Within r²SCAN+rVV10, a selenium-for-tellurium substitution (Se(Te)) (site 1 of 6) in Mo3TiS2Te6 in P3m1 (1 in 24) is found to have a substitution energy of -1.00 eV.
A scandium-for-yttrium substitution (Sc(Y)) in In9Y2La in P4/mmm (1 in 4) was studied in r²SCAN+SOC (remark: doubtful: it includes the strain energy of another functional's geometry), where its substitution energy equals 0.60 eV.
S substituting for C in V2GaC in P63/mmc (1 in 8) was studied in GGA-PBEsol, where its substitution energy equals 1.26 eV.
Within GGA-PBEsol, a cadmium-for-magnesium substitution (Cd(Mg)) (next to 1 Ca and 11 Mg) in Mg8Ca in I4/mmm (1 in 24) is found to have a substitution energy of -0.30 eV.